Computed values

According to r²SCAN+rVV10, a surface Ti atom (bonded to 5 O, and to O of the adsorbate; 1.3 Å below the adsorbate-free surface's top heavy atom; one of 2 alike) beside reacted HCOOH (split into CHO2 (on Ti) and H (on O)) on clean rutile TiO2(110) surface (at a coverage of 0.87/nm²) (remark: other products may be lower) has a distance from Ti to its nearest bonded O neighbour of 1.93 Å, a longest Ti-O bond distance of 1.96 Å and a bond length between surface Ti and adsorbate O of 2.06 Å.